At the r2SCAN level, the Si_Hf–La_Hf center in baddeleyite-type hafnia (charge -1, atom: Si with 4 O at 1.63 to 1.70 Å, part of the defect) shows a QTAIM atomic charge of Si in the ground state of 3.17 e. According to r2SCAN on r2SCAN+rVV10 geometries, a Si atom (bonded to O and 3 C) of intact adsorbed SiMe3(OMe) on bare Ge(100), with buckled dimers (p(2×2)) (coverage 0.78 per nm²) has an atoms-in-molecules (AIM) charge on Si in the ground state of 2.89 e, a Bader charge on core-ionised Si, counting the hole's positive charge of 2.11 e and a Bader electrons gained by the adsorbate upon core-hole creation (overestimates the charge transfer) of 0.16. According to r2SCAN on r2SCAN+rVV10 geometries, a Si atom (in H8NSi3; bonded to 3 H and N; one of 2 alike) of reacted trisilylamine (split into FH8NSi3 (with F from the slab, with no bond to the surface) and H (on Si)) on 2×1-reconstructed Si(100) slab with both atoms of every dimer singly F-terminated (coverage 0.85 per nm²) (remark: other products may be lower) has an atoms-in-molecules (AIM) charge on Si in the ground state of 2.73 e, a Bader charge on core-ionised Si, counting the hole's positive charge of 2.10 e, a Bader electrons gained by the adsorbate upon core-hole creation (overestimates the charge transfer) of 0.07 and a max–min spread in initial-state Si 2p3/2 chemical shifts among like atoms of 0.06 eV. According to r2SCAN on r2SCAN+rVV10 geometries, a Si atom (bonded to 2 H and 2 N, and to N of the surface) of intact adsorbed SiH2(NEt2)2 on clean β-Si3N4(0001) surface (coverage 0.67 per nm²) (remark: the surface is metastable, as it has a lower form; partly dissociated, with a bond stretched by over 18%; at best metastable, as a reacted form is lower) has an atoms-in-molecules (AIM) charge on Si in the ground state of 2.83 e, a Bader charge on core-ionised Si, counting the hole's positive charge of 2.28 e and a Bader electrons gained by the adsorbate upon core-hole creation (overestimates the charge transfer) of 0.38. According to r2SCAN on r2SCAN+rVV10 geometries, a Si atom (in Cl3Si; bonded to 3 Cl, and to O of the surface) of reacted SiCl4 (split into Cl3Si (on O) and Cl (with no bond to the surface)) on amorphous Ta2O5 bearing 4.7 OH groups per square nanometer (coverage 0.79 per nm²) (remark: one small patch, and a learned potential made the glass; the surface is metastable, as it has a lower form; other products may be lower) has an atoms-in-molecules (AIM) charge on Si in the ground state of 2.99 e, a Bader charge on core-ionised Si, counting the hole's positive charge of 2.66 e and a Bader electrons gained by the adsorbate upon core-hole creation (overestimates the charge transfer) of 0.26. At the r2SCAN on r2SCAN+rVV10 geometries level, a Si atom (in Cl3Si; bonded to 3 Cl, and to O of the surface) of reacted SiCl4 (split into Cl3Si (on La and O) and Cl (on La)) on bare h-La2O3(0001) (coverage 0.83 per nm²) (remark: other products may be lower) shows an atoms-in-molecules (AIM) charge on Si in the ground state of 2.98 e. At the r2SCAN on r2SCAN+rVV10 geometries level, a surface Si atom (bonded to Si and 2 Ge, and to F of the adsorbate; 3.3 Å below the adsorbate-free surface's top heavy atom) beside reacted NF3 (split into FN (on Ge and Si), F (on Si) and F (on Ge)) on Si0.5Ge0.5(100)-(2×1), with one Cl on each dimer atom (coverage 0.82 per nm²) (remark: one random arrangement of the alloy; other products may be lower) shows an atoms-in-molecules (AIM) charge on Si in the ground state of 0.98 e and a Bader charge on core-ionised Si, counting the hole's positive charge of 0.12 e. At the r2SCAN level, the N_C–C_Si center in 4H-silicon carbide (4H polytype, charge -1, on the Si site with 4 C at 1.88 to 1.89 Å and the C site with 4 Si at 1.88 to 1.90 Å, atom: Si with 1 N at 1.77 Å and 3 C at 1.88 to 1.89 Å, 1.8 Å from the defect) shows a QTAIM atomic charge of Si in the ground state of 2.81 e and a Si Bader charge variation ΔQ with respect to the perfect lattice of 0.08 e.